SiO₂ on the (001) surface of Si₀.₇₅Ge₀.₂₅ constrained in plane to the silicon lattice, Si atom (bonded to 2 O at 1.64 to 1.65 Å and 2 Si at 2.33 to 2.35 Å; 3.9 Å from the defect's centre; 0.8 Å into the Si0.75Ge0.25 from the interface) at interstitial H (charge +1; 1.4 Å into the amorphous SiO2 from the interface) in a stack | PBEsol ΔSCF on HSE06 geometries (remark: atoms' shifts narrowly missed their lab check; one small model of the interface; the alloy is an ordered stand-in; the frozen core made Si's shifts 12% too large in test molecules) | Si 2p core-level shift (CLS) from the mean binding energy inside the Si₀.₇₅Ge₀.₂₅ in the absence of the defect 1.98 eV | Si 2p initial-state shift with respect to the average binding energy in the interior of the Si₀.₇₅Ge₀.₂₅ without the defect 1.32 eV | core-hole relaxation part of the Si 2p chemical shift with respect to the mean line inside the defect-free Si₀.₇₅Ge₀.₂₅ 0.66 eV
SiO₂ layer on the 4H-SiC(11-20) surface, Si atom (bonded to 1 O at 1.67 Å and 3 C at 1.81 to 1.92 Å; 1.8 Å from the defect's centre; 0.8 Å into the 4H-SiC from the interface) at a C dangling bond (backed by three Si) (charge -1; 0.8 Å into the 4H-SiC from the interface) in a stack | PBEsol ΔSCF on HSE06 geometries (remark: atoms' shifts narrowly missed their lab check; one small model of the interface; the frozen core made Si's shifts 12% too large in test molecules) | Si 2p core-level shift relative to the same atom in the defect-free structure -0.94 eV | initial-state component of the Si 2p CLS vs. the same atom in the defect-free cell -0.89 eV | final-state term of ΔE_B(Si 2p) relative to the same atom in the defect-free model -0.05 eV